DFT results

DD-r2SCANH+SOC run on MgSbO2F (P21/m) finished: calculated smallest direct gap = 5.877 eV
DFT-PBEsol run on InAlPAs (Pmm2) finished: calculated smallest direct gap = 0.847 eV